Simulation summary

Formula & Space group & Functional & Remark & Energy of mixing from SrZnCl4 and CaZnCl4 in the I41/a structure [meV/atom] \\
\hline
SrCaZn2Cl8 & I-4 & PBEsol+U & doubtful: it includes the strain energy of another functional's geometry & 2.759 \\